Simulation summary

compound  space group  case  method  remark  result
In₂Ga₃AlAs₆  No. 5  ordered, space group C2, 36% unlike pairs  HSE06 hybrid DFT  doubtful: it includes the strain energy of another functional's geometry  energy relative to the C222 ordering -1.034 meV atom⁻¹
PbFe2ZrO6  R32  -  r2SCAN meta-GGA  -  V/N 12 Å3/atom
Al₅Ga₂P₆As  No. 160  at 2 gigapascals  HSE06 hybrid DFT  -  ΔV/V0 -2.151 %
Rb₂GeBr₃Cl₂I  No. 1  ordered, space group Cm, 40% unlike pairs  GGA-PBEsol  -  V/N 32 Å3/atom
Ga₄AlP₂As₃  No. 44  biaxially strained by -2.4% in the (010) plane  r2SCAN meta-GGA  -  onset energy of strong light absorption (abs. coeff. 10/μm) 2.655 eV; power reflection coefficient at 589 nm 31.95 %; n(589 nm) 3.599; n(193 nm) 1.564; Im(ñ) at 193 nm 2.946
Mg₂CdHgTe₄  No. 82  +3% (001) biaxial strain, out-of-plane dimension fixed  GLLB-SC  -  me* 0.15 m0
Ag5Cu3  I4mm  -2% uniaxial strain along [100]  r2SCAN meta-GGA  -  average DOS within approximately ±0.2 eV of the Fermi level 0.249 states/eV per atom; energy relative to the unstrained structure 1.316 meV atom⁻¹; σ (uniaxial, tension positive) -1.407 GPa
Na₂CdGeS₄  No. 31  -  LAK  doubtful  directionally averaged hole effective mass (harmonic mean) 1.634 m0
Cs4Mg2Cd2BiSb3  Fmm2  at 1.5 GPa  TASK  -  directionally averaged hole effective mass (harmonic mean) 0.436 m0
KLiTlBi  No. 160  -  r2SCAN meta-GGA  -  bulk modulus 17 GPa
HfMnIrGe  No. 216  -  MACE-MPA-0+D3(BJ) (machine-learned potential)  -  polycrystalline longitudinal elastic wave velocity vl 4.128 km/s; transverse wave speed cT in a polycrystalline solid 1.511 km/s; Debye temperature ΘD from the average sound velocity 207.0 K
Sc8Ge4TeSe3  R-3m  -  WC  doubtful: it includes the strain energy of another functional's geometry  formation energy per atom -1.3 eV/atom
Na₂AgTlF₆  No. 146  at 5 gigapascals  PET-OMat-S (machine-learned potential)  -  V/N 14 Å3/atom
C₂H₄N₂Se₂  No. 14  -  r2SCAN+D3(BJ)  -  V/N 13 Å3/atom
delafossite YCuO₂  No. 166  biaxially strained by +1% in the (0001) plane  r2SCAN meta-GGA  doubtful  directionally averaged hole effective mass (harmonic mean) 2.890 m0
FePd₂Cu  No. 139  parallel spin configuration  WC  -  largest local spin magnetic moment μ_spin 3.158 μB
MnPd4Cu3Ni  Fmm2  at 2 GPa  GGA-PBEsol  -  average DOS within approximately ±0.2 eV of the Fermi level 0.644 states/eV per atom; spin polarization ratio near the Fermi energy -4.67 %; largest local spin magnetic moment μ_spin 3.543 μB
L12 Fe₃Ge  -  uniaxial strain ∥ [001]: -1%  PBEsol+DMFT  -  largest local d moment surviving at long times in the paramagnet 1.577 μB; largest equal-time local magnetic moment of any d shell 2.205 μB; QP mass enhancement 3.929
NpRh₂Ge₂  No. 139  +4.5% strain along the [001] axis, no transverse cell relaxation  BEEF-vdW  doubtful: the cell isn't fully relaxed  average DOS within approximately ±0.2 eV of the Fermi level 1.662 states/eV per atom; spin polarization ratio near the Fermi energy 72.32 %; largest local spin magnetic moment μ_spin 4.042 μB; energy relative to the unstrained structure 22.23 meV atom⁻¹; σ (uniaxial, tension positive) 7.747 GPa
Zn₅Sc₃  No. 65  -  GGA-PBEsol  -  lowest zone-center optical phonon frequency (negative if imaginary) 25.09 1/cm
NbRu₂Ag  No. 123  -  r2SCAN meta-GGA  -  formation energy per atom 0.1 eV/atom
TaWMo₂Se₈  No. 187  +3% (0001) biaxial strain, out-of-plane dimension fixed  DFT-LDA  -  average DOS within approximately ±0.4 eV of the Fermi level 0.210 states/eV per atom
Ta₂TiSiC₄  No. 156  ordered, space group P3m1, 30% unlike pairs  r2SCAN meta-GGA  -  V/N 13 Å3/atom
MoW5Ir4Ni2  Cm  +2.4% biaxial strain in the (001) plane, other dimensions held  GGA-PBEsol  -  calculated electronic band gap 0.0 eV
wurtz-stannite copper zinc silicon sulfide  -  uniaxial strain ∥ [001]: -0.75%  DD-r2SCANH  -  onset energy of strong light absorption (abs. coeff. 10/μm) 4.077 eV; power reflection coefficient at 589 nm 19.48 %; n(589 nm) 2.580; Im(ñ) at 589 nm 0.000; n(193 nm) 2.752; Im(ñ) at 193 nm 1.182
CaSn2S3  P-3m1  -  r2SCAN meta-GGA  -  formation energy per atom -1.0 eV/atom
BaSrRh₂O₆  No. 156  -  PET-OMat-S (machine-learned potential)  -  V/N 15 Å3/atom
Ti₂Co₃Ge  No. 194  -  GGA-PBEsol  -  formation energy per atom -0.5 eV/atom
PdCoFe₄  No. 123  -  WC  -  calculated electronic band gap 0.0 eV
Li₂CrBr₄  No. 12  biaxially strained by +1.6% in the (010) plane  r2SCAN meta-GGA  -  largest local spin magnetic moment μ_spin 3.787 μB; energy relative to the unstrained structure 1.260 meV atom⁻¹; average in-plane stress (tensile positive) 0.570 GPa
W₂PdPtNi₂  No. 99  -  PET-OMat-S (machine-learned potential)  -  V/N 14 Å3/atom
Cd2SnO4  Fddd  -  GGA-PBEsol  -  median optical transition energy E_med 5.244 eV; directionally averaged hole effective mass (harmonic mean) 2.712 m0